First-principles data

1. 4H-SiC in P63mc, Tc on Si's site, in its lowest form at each charge: DD-r2SCAN (remark: not checked against measurements) lowest of the three principal elastic dipole components, charge +1, Fermi level pinned to the VBM (positive = lattice dilation) 3.2 eV, intermediate principal double-force moment of the defect (elastic dipole, positive = expansive), charge +1, Fermi level at the top of the valence band 10.1 eV, highest elastic dipole principal value for the defect with charge +1, Fermi level at the top of the valence band (expansion positive) 10.1 eV
2. amorphous oxide with a metal composition of In:Ga:Zn = 1:1:2, Ga atom (bonded to 4 O; 3.75 Å from the defect) at interstitial H (charge -1; as H on metal; nearest metals Zn at 1.7 Å, In at 1.9 Å, Zn at 3.2 Å, Ga at 3.3 Å and Ga at 3.3 Å): HSE06 on r2SCAN geometries (remark: such values missed their lab check; a learned potential made the glass; usually not the lowest form at this charge) NQCC C_Q for Ga-71 13.8 MHz
3. gas-phase reaction ZrCl4 + HF → ZrFCl3 + HCl: transition-state theory on r2SCAN-D4//PBE0-D3(BJ) (remark: not checked against measurements; the reactants first form a complex; the barrier from the reactants' complex may be much higher) log10(k$_{obs}$/s⁻¹) under pseudo-first-order conditions, 100 Pa co-reactant, 200 °C 4.8, log10(k$_{obs}$/s⁻¹) under pseudo-first-order conditions, 100 Pa co-reactant, 300 °C 4.6, log10(k$_{obs}$/s⁻¹) under pseudo-first-order conditions, 100 Pa co-reactant, 400 °C 4.5
4. a-InGaZnO$_{4}$ obtained at a quenching rate of 270 K ps⁻¹, O atom (neighbours Zn at 1.92 Å (which has 4 O), Zn at 2.03 Å (4 O), In at 2.09 Å (6 O), In at 2.28 Å (6 O); 1.77 Å from the defect) at an O vacancy (charge +2; the missing O was bonded to 1 In, 1 Ga and 2 Zn; nearest metals Zn at 1.6 Å, In at 2.3 Å, Zn at 2.3 Å, Ga at 2.7 Å and In at 3.4 Å), broadened by 1 eV, energy scale aligned to the experimental peak of ZnO: LAK with a full core hole on r2SCAN geometries (remark: such values missed their lab check; a learned potential made the glass) O K-edge onset energy (σ = 0.25 Mb) 531.78 eV, spectral centroid E$_{c}$ of the oxygen K-edge absorption in the range 528 to 548 eV 538.46 eV, 1st peak energy in O K-XANES (of 2 peaks) 533.6 eV, O K-edge absorption peak energy (2nd of 2 peaks) 537.0 eV
5. AlCl3/freestanding 1L-MoS2 with V_S in the top S plane at a concentration of 1 per 16 sites of that plane, molecular adsorption, coverage 0.72 nm⁻²: RPA@PBEsol//r2SCAN+rVV10 (remark: not checked against measurements; counts from the monomer, though the vapour can be largely dimers) ΔE$_{ads}$ (negative means binding) -0.69 eV
6. cleavage of hydrogen from surface-bound CH$_{3}$CH$_{2}$CHC, with CH$_{3}$CHCHC and H both staying adsorbed, on NbSi$_{2}$(10$\bar{1}$2) terminated by silicon: r2SCAN+rVV10//rev-vdW-DF2 (remark: the same calculation in rev-vdW-DF2 missed its lab check) E$_{TS}$ − E$_{IS}$, with the adsorbed reactant as initial state 1.05 eV
7. amorphous HfO2 with 6.7 OH per nm², reaction O-H* + HfCp(NMe2)3 → O-Hf(C5H5)(NMe2)2* + HNMe2 (HfCp(NMe2)3 = (cyclopentadienyl)tris(dimethylamido)hafnium) at a full inhibitor layer of hexanethiol (bound by HexSH + OH* → C6H13S* + H2O; 4.2 per nm²), less one molecule per cell,, 1.19 nm² cell: r2SCAN+rVV10 (remark: not checked against measurements; a surface atom is drawn up, over an unknown barrier; an unconfirmed saddle; one patch of a glass that a learned potential made) transition-state energy relative to the separated reactants 1.04 eV, activation barrier from the adsorbed state 1.94 eV, TS energy on the inhibited surface relative to that on the uninhibited surface, each at its best site 2.77 eV
8. ring-opening reaction of cyclo[CCCCH(O)CH]* to adsorbed CCHCH(O)CC over Ru(10$\bar{1}$5): harmonic transition-state theory on rev-vdW-DF2 (remark: this method missed its lab check on barriers) log10 k$_{f}$(200 °C) in s⁻¹ 5.4, log10 k$_{f}$(300 °C) in s⁻¹ 6.8, log10 k$_{f}$(400 °C) in s⁻¹ 7.7, log10(k$_{rev}$/s⁻¹) at 300 °C 0.8
9. otherwise clean Si(001)-2×1, calculated in a cell of four dimers, reaction H* + H* → H2(g) (recombinative desorption) at neighbouring atoms of two dimers in one row (Si-H and Si-H), surface supercell of 1.18 nm²: r2SCAN+rVV10 (remark: a bare dimer is flat rather than buckled in some state; an unconfirmed saddle) R(H-H) in the transition-state geometry, new bond 0.82 Å, transition-state interatomic distance of the Si–H bond broken in the reaction, smaller of two values 2.19 Å, R(Si-H) in the transition-state geometry, longer of the two bonds broken 2.20 Å, lower-bound estimate of the transition structure's imaginary frequency 197 cm⁻¹
10. free-standing 2H-WS$_{2}$ monolayer with Mg at the W site: dielectric-dependent range-separated hybrid r2SCAN highest stable charge state 1 e, lowest stable charge state -2 e
11. the transition state in the aqueous oxidation of the Si-H bond of Si(AsH2)(SiH3)(OH)-H (a cluster model of silicon with arsenic) by peracetic acid, 3 further explicit waters, etchant at 1 mol/L, one-step oxidation; at this point: Si-O forms, H-O forms, Si-H breaks, O-O breaks and H transfer: B3LYP-D4/C-PCM Si–H distance to the leaving group 1.544 Å, magnitude of the imaginary wavenumber 551 cm⁻¹, r(Si–O, forming) 1.876 Å, angle between the incoming and leaving groups at the reaction center 61 degrees
12. F on O's site in amorphous In-Ga-Zn oxide (In:Ga:Zn = 3:2:1), charge -1, as a fluoride ion, with two electrons trapped near it, with F bonded to Ga at 1.85 Å, In at 2.21 Å: DFT-r2SCAN (remark: a learned potential made the glass; in a larger cell the conduction band may take its electrons) highest harmonic vibrational frequency of the defect atoms (host fixed) 470 cm⁻¹, Bader charge on that F atom -0.80 e
13. W2C in P-31m, neutral C vacancy, the lowest of the inequivalent C sites, removed C referred to the pure element: r2SCAN+rVV10 on rescaled r2SCAN geometries (remark: not checked against measurements) E$_{form}$ 0.10 eV
14. amorphous oxide with a metal composition of In:Ga:Zn = 5:1:3, O atom (bonded to 2 In and 2 Zn; to 3 In and 2 Zn without the defect; 2.65 Å from the defect) at an O vacancy (charge 0; the missing O was bonded to 3 In; nearest metals In at 2.0 Å, Zn at 2.2 Å, In at 2.4 Å, In at 2.5 Å and In at 2.9 Å): DFT-r2SCAN (remark: not checked against measurements; a learned potential made the glass; the structure isn't a minimum in HSE06; it may ionize in a larger cell; with the core hole its sign may differ) O 1s binding energy shift in the initial-state approximation, relative to the O mean in the pristine film -0.09 eV, initial-state ΔBE(O 1s) vs. the same atom without the defect 0.22 eV
15. the reaction P2* → 2 P* on Ni/Si-terminated NiSi(111): rev-vdW-DF2 (remark: this method missed its lab check) E$_{TS}$ − E$_{IS}$, with the adsorbed reactant as initial state 0.40 eV
16. aqueous oxidation of the Si-P bond of SiH2(OH)-PH2 (a cluster model of phosphorus-doped silicon) by H2O2, 1 M etchant, +3 explicit H2O, multi-step oxidation: ωB97M-V/SMD//B3LYP-D4 (remark: this method missed its lab check) electronic energy of the reactant complex relative to the isolated reactants -27.2 kJ/mol, electronic energy of the first transition structure (Si–O formation accompanied by H transfer) measured from the reactants at infinite separation 23.9 kJ/mol, electronic energy of the first intermediate (adduct) relative to the separated reactants 19.7 kJ/mol, electronic energy change from the isolated reactants to transition state 2 (hydrogen transfer) 41.9 kJ/mol, ΔE$_{el}$(separated reactants → adduct IM2) -9.4 kJ/mol, electronic energy of the third transition state relative to the separated reactants (P-O forms, Si-P breaks, O-O breaks and 2 H transfers) 50.6 kJ/mol